Simulation summary

Mo3Si (trimolybdenum silicide) (Pm-3n, No. 223), Cr3Si-type phase, stretched in the [111] direction under uniaxial stress conditions; r²SCAN; true tensile stress at 1% strain 3.05 GPa; true tensile stress at 2.5% strain 7.37 GPa; true tensile stress at 5% strain 13.9 GPa; true tensile stress at 7.5% strain 19.5 GPa; true tensile stress at 10% strain 24.2 GPa; true tensile stress at 12.5% strain 27.9 GPa
reaction of PtF6 with HI to form PtF5I and HF in the gas phase; r2SCAN-D4//ωB97X-D3(BJ) (remark: the same calculation in ωB97M-V missed its lab check on transition metals' reaction enthalpies; strong spin-orbit coupling is left out); enthalpy of reaction at 298 K -146.7 kJ/mol
surface reaction of adsorbed SiH4 with adsorbed I, giving adsorbed SiH3 and HI, on Si-terminated tetragonal MoSi2(112) carrying 5.6 pre-adsorbed I per nm², A = 1.24 nm²; rev-vdW-DF2 (remark: this method missed its lab check on clean surfaces' barriers; the surface itself rearranges; the layer rearranges into a higher form than its reference, and a lower one may exist; the search may have missed a lower arrangement of the layer); barrier height from the separately adsorbed reactants 1.40 eV
Ti–N bond cleavage in TiF3-NH2 (a cluster model of an oxidized titanium nitride surface) by HF2⁻ in aqueous solution, 3 addl. explicit H2O, 1 M etchant, alt. path (not lowest found), ligand association at the metal first; r2SCAN-D4/SMD//B3LYP-D4 (remark: this method missed its lab check; the metal has fewer neighbors than in many solids, so may react far more easily than its film; the metal may hold too few waters; ωB97M-V's barriers on metals are below measured ones); Gibbs energy of activation at 25 °C taken as the largest increase from the reactants or any preceding minimum 53.9 kJ/mol
hydrogen-passivated germanium (110) surface outside the reaction site, reaction Si2Cl6(g) → SiCl3* + SiCl3* (dissociative adsorption) at two bonded surface atoms (bare Ge and bare Ge), surface supercell of 1.36 nm²; HSE06-D3(BJ)//r2SCAN+rVV10 (remark: not checked against measurements); adsorption energy of the reactant before it reacts (negative values mean binding) -0.67 eV; overall reaction energy, from the separated reactants to the product -1.83 eV
amorphous In-Ga-O with In:Ga = 3:1, In atom (neighbours O at 2.07, 2.19, 2.21, 2.24 and 2.31 Å; H at 1.80 Å; nearest metal Ga at 3.07 Å; 1.8 Å from the defect) at interstitial H (charge -1; as H on metal; nearest metals In at 1.8 Å, In at 1.9 Å, In at 2.9 Å, In at 3.2 Å and In at 3.3 Å); r²SCAN (remark: not checked against measurements; a learned potential made the glass; usually not the lowest form at this charge; without the cell's charged background, about 0.2 eV higher per unit of positive charge; with the core hole its sign may differ); In 1s binding energy shift in the initial-state approximation, relative to the In mean in the pristine film -0.24 eV; initial-state In 1s core-level binding energy shift relative to the same atom in the defect-free structure -0.21 eV
O solute at the fcc Ir Σ7 (321)[-111] STGB, occupying Ir lattice sites, 3.62 solutes per nm²; LAK + Landauer transport (remark: the same calculation in r2SCAN missed its lab check on pure metals' clean boundaries; may not be converged); excess specific resistance relative to the clean boundary 0.060 fΩ m²; areal resistance 0.876 fΩ m²; 1 − T̄ (T̄ = mean electron transmission probability) 63.4 %; area-normalized Landauer conductance 0.7232 ×10¹⁵ S/m²
Nb2N (niobium subnitride) (P-31m, No. 162), migration of the vanadium interstitial; PBEsol on r2SCAN geometries (remark: not checked against measurements); migration energy in the (001) plane 0.41 eV; upper limit on the migration energy for diffusion in all three dimensions 0.65 eV; highest saddle-point energy along the V diffusion path relative to bulk V 6.15 eV; ΔE (true interstitial − most stable form, on a host atom's site) 0.00 eV; activation energy for migration as a true interstitial, with no stop on a host atom's site 0.41 eV
F-covered cubic TaN(100) at a coverage of 2.6 F atoms/nm², starting from the clean surface, reaction F(g) → F(surface), cell area 0.77 nm²; rev-vdW-DF2//r2SCAN+rVV10 (remark: not checked against measurements; the starting surface has a lower form); mean reaction energy between zero coverage and this coverage -5.76 eV
bilayer of a-Al2O3 on top of a-InGaZnO4, O atom (bonded to 2 Al at 1.72 Å with an angle of 133°; 2.8 Å from the defect's centre; 2.1 Å into the amorphous Al2O3 from the interface) at an O vacancy with added N (charge -1; 1.8 Å into the amorphous Al2O3 from the interface) in a stack; HSE (remark: one small model of the interface); IAO atomic charge of oxygen in the electronic ground state -0.95 e
H interstitial in an amorphous Ga-Zn mixed oxide (Ga:Zn = 5:1 by moles of metal), S6 (174-atom structural model); HSE06 (relaxed in HSE06) + transition-state theory with r2SCAN prefactors (remark: a learned potential made the glass; the activation energy is too high, to judge by measurements); log10 D0 (cm²/s), q = +1, 100–400 °C -0.7
TiB2 (P6/mmm), AlB2-type structure, in tension along [0001], other stresses relaxed; r²SCAN (remark: past the first instability in r2SCAN); true tensile stress at 27.5% strain 62.2 GPa; true tensile stress at 30% strain 63.2 GPa; true tensile stress at 32.5% strain 63.6 GPa; true tensile stress at 35% strain 63.3 GPa; true tensile stress at 37.5% strain 62.5 GPa; true tensile stress at 40% strain 61.3 GPa
cubic yttrium sesquioxide, F–vacancy complex (F_O–V_O), charge 0, spin 1/2, about C1 symmetry, nucleus: O with 4 Y at 2.21 to 2.29 Å, 4.4 Å from the atom with the most spin; PBEsol on HSE06 geometries; ¹⁷O hyperfine coupling (Axx + Ayy + Azz)/3 -6.27 MHz; electron–nuclear dipolar coupling constant T for ¹⁷O (A∥ = A_iso + 2T) -2.43 MHz; Voronoi spin population of the atom 0.046 electrons
an O vacancy in amorphous In2O3 (in cells of 150 atoms), mean over sites; HSE06 (relaxed in HSE06) (remark: a learned potential made the glass; not checked against measurements); lowest single-hop vacancy migration barrier, charge +2 0.58 eV
4H-carborundum (P6_3mc, No. 186), N–N complex (N_C–N_C), 4H polytype, charge 0, on the C site with 4 Si at 1.89 Å and the C site with 4 Si at 1.88 to 1.90 Å, atom: N with 4 Si at 1.82 to 2.02 Å, part of the defect; PBEsol ΔSCF on r2SCAN geometries (remark: such values missed their lab check); N 1s BE shift referenced to the nitrogen-on-carbon defect with charge +1 -0.93 eV
clean Ru(10-10) surface after uptake of 6.5 Cl atoms/nm², reaction 1/2 Cl2(g) → Cl(surface), cell area 0.92 nm²; r2SCAN+rVV10 (remark: this method missed its lab check; r2SCAN+rVV10's magnetism here may be an artefact); mean reaction energy between zero coverage and this coverage -2.68 eV; ΔEr averaged over the coverage interval starting at 4.4 nm⁻² and ending at this coverage -2.35 eV
a-In–Ga–Zn–O with cation ratio In:Ga:Zn = 2:3:1, O atom (bonded to 2 In and 1 Ga; to 1 In and 2 Ga without the defect; 3.22 Å from the defect) at an O vacancy (charge 0; the missing O was bonded to 2 In and 1 Ga; nearest metals Ga at 1.5 Å, In at 2.4 Å, In at 2.5 Å, Zn at 2.9 Å and Ga at 2.9 Å); HSE06 on r2SCAN geometries (remark: such values missed their lab check; a learned potential made the glass); ¹⁷O quadrupolar coupling constant C_Q 5.62 MHz
amorphous Ga-Zn-O with Ga:Zn = 2:1, O atom (neighbours Ga at 1.86 Å (which has 5 O), Ga at 1.87 Å (4 O), Ga at 1.88 Å (3 O); 2.85 Å from the defect) at an O vacancy (charge +1; the missing O was bonded to 3 Ga; nearest metals Ga at 1.6 Å, Ga at 2.1 Å, Ga at 2.2 Å, Ga at 3.1 Å and Zn at 3.3 Å); LAK on r2SCAN geometries (remark: a learned potential made the glass; this form is never the stable one in HSE06); s contribution to the local spin moment in the PAW sphere 0.006 electrons; p-electron spin moment of the atom within its PAW sphere 0.055 electrons
Cd-site-doped CdTe (F-43m) with 2.3×10²⁰ Li atoms per cm³ (1.56% of that sublattice), periodically repeated neutral impurity, at the pure host's r2SCAN+rVV10 lattice constants, SOC not included; r²SCAN (remark: the same calculation in HSE06 missed its lab check); calculated ΔEg on doping (host-like band edges) 0.026 eV
cubic gallium monoarsenide, W in an interstitial position (W_i), charge +1, spin 1/2, about C3v symmetry, nucleus: Ga with 4 As at 2.44 to 2.46 Å, 4.73 Å from the atom with the most spin, mean of 3 alike; DD-PBE0 on HSE06 geometries; Voronoi spin population of the atom 0.005 electrons
InGaZnO4 (amorphous, surface OH: 6.9 nm⁻²), band of the bend of OH bonded to Ga and In (the 2nd highest in wavenumber of 3 such; one mode per cell) at the reacting site before the step O-H* + AlMe3 → O-AlMe2* + CH4, simulation cell of 1.2 nm²; GGA-PBEsol (remark: not checked against measurements; one small patch, and a learned potential made the glass); IR intensity per cell with the field normal to the surface 7.9 km/mol
amorphous In-Ga-Zn oxide (In:Ga:Zn = 1:4:1), H atom (neighbours Ga at 1.55 Å (which has 3 O); nearest O at 2.55 and 2.60 Å) at an O vacancy holding two H (charge 0; as two H on metals; the missing O was bonded to 2 Ga and 1 Zn; nearest metals Ga at 1.8 Å, Ga at 2.4 Å, Zn at 2.6 Å, Ga at 3.0 Å and Ga at 3.6 Å); HSE06 on r2SCAN geometries (remark: such values missed their lab check, which had only other elements; a learned potential made the glass; includes a lasting rearrangement of the glass); ²H quadrupole coupling constant C_Q 0.080 MHz; ηQ 0.06
rutile GeO2 (P42/mnm), N on O's site next to N on O's site, charge -1, spin 1/2, about C1 symmetry, nucleus: Ge with 5 O at 1.87 to 1.93 Å and 1 N at 1.90 Å, 1.9 Å from the atom with the most spin; HSE (remark: the isotropic part lacks core polarization); germanium-73 hyperfine tensor eigenvalue closest to zero 18.4 MHz; ⁷³Ge hyperfine principal value A2 (ordered by magnitude) 18.5 MHz; largest-magnitude principal value of the ⁷³Ge hyperfine tensor 19.9 MHz
antimonselite (diantimony triselenide), Ti dopant on a Sb site (Ti_Sb), 4c site, 5 Se neighbors, mean distance 2.84 Å, chemical potentials giving the lowest formation energy: Δμ(Ti) = -2.97 eV, Δμ(Sb) = 0 eV (elemental references); r2SCAN+rVV10 with HSE06 band edges (remark: a lower state may be missing; not checked against measurements); formation energy at the VBM for charge state +1 -0.04 eV; formation energy at the VBM for charge state 0 1.12 eV; formation energy at the VBM for charge state -2 3.59 eV; ΔHf (EF = E_VBM + Eg/2) 0.67 eV
short-circuited Ir(111)/Hf0.5Zr0.5O2(111)/Ir(111) capacitor with the film in the ferroelectric Pca2_1 phase, 6 cation planes thick, ordered alloy, fcc Ir strained to fit the film, abrupt single-domain model, polarization counted from cubic fluorite, with 1/2 F added for each outermost cation at its top interface, polarized away from the top interface; r2SCAN+rVV10 (remark: the same calculation in HSE06 missed its lab check); n-type SBH (polarization away from the interface) 2.35 eV; n-type Schottky barrier with polarisation pointing towards the interface 2.33 eV; p-type SBH (polarization away from the interface) 2.22 eV; depth of the valence-band maximum below the electrode Fermi level (P toward the interface) 2.25 eV
Al(C2H5)2F/RuAl(110) with mixed Al/Ru termination; optB88-vdW//rev-vdW-DF2 (remark: the same calculation in rev-vdW-DF2 missed its lab check); surface binding energy of the adsorbate, Eb (negative if bound) -2.01 eV; formation energy relative to Al(s), CH4(g), HF(g) and H2(g) -0.75 eV
a-In–Ga–Zn–O with cation ratio In:Ga:Zn = 3:2:1, H atom (neighbours Zn at 1.66 Å (which has 3 O), Ga at 1.74 Å (4 O); nearest O at 2.50 and 2.58 Å) at an O vacancy holding one H (charge -1; as H on metal; the missing O was bonded to 1 In, 1 Ga and 1 Zn; nearest metals In at 1.9 Å, Ga at 2.0 Å, Zn at 2.4 Å, In at 2.5 Å and Ga at 3.0 Å); HSE06 on r2SCAN geometries (remark: such values missed their lab check, which had only other elements; a learned potential made the glass; it may ionize in a larger cell; metals trap two of the electrons, and in HSE06 such forms are almost never as stable as charge +1; includes a lasting rearrangement of the glass); ²H quadrupole coupling constant C_Q 0.053 MHz; ηQ 0.58
bare Pt(111) slab, C atom (in C5O5W; bonded to O and W, and to Pt of the surface; one of 3 alike) of the adsorbed product of the step W(CO)6 → W(CO)5* + CO*, at a coverage of 0.94/nm²; r2SCAN+rVV10 (remark: the program warned about the relaxation's electronic state; the product may have lower forms); length of the C–O bond 1.17 Å; length of the C–W bond 2.14 Å; C–Pt bond length to the surface 2.14 Å; vertical offset Δz from the highest non-H atom of the pre-adsorption surface 2.4 Å
Ni2Al3 (P-3m1, No. 164), D5₁₃, shear plane (0001), shear direction [-12-10], other five stress components held at zero; r²SCAN (remark: the indices depend on the axes' setting, which may be turned 180° about c from the usual one); E_strain at shear strain γ = 19.2% 146.6 meV/atom; E_strain at shear strain γ = 20.1% 158.4 meV/atom; E_strain at shear strain γ = 21% 170.0 meV/atom
alpha-Al2O3 (R-3c), Co on Al's site, charge -1, spin 3/2, about C3 symmetry, nucleus: Al with 6 O at 1.81 to 1.98 Å, 3.57 Å from the atom with the most spin, mean of 3 alike; HSE; ²⁷Al quadrupolar coupling constant -3.81 MHz; quadrupolar asymmetry parameter ηQ 0.67; Voronoi spin population of the atom 0.001 electrons
ZrN (zirconium(III) nitride) (Fm-3m, No. 225), vacancy-assisted Bi migration, replacing zirconium, with a zirconium-site vacancy as its partner; r²SCAN (remark: not checked against measurements); impurity–vacancy binding energy (positive if attractive) 0.30 eV
Ti (P63/mmc), open step along [1-100] on the (0001) surface, unreconstructed, one layer high, from the vicinal (1 1 -2 11) surface with terraces 8.0 Å wide, mean of two alternating steps; r2SCAN+rVV10 on rescaled PBEsol geometries (remark: this method missed its lab check; run without spin, though a magnetic state lies lower); energy to form one repeat length of step edge 457 meV; step energy per unit length 90.0 meV/Å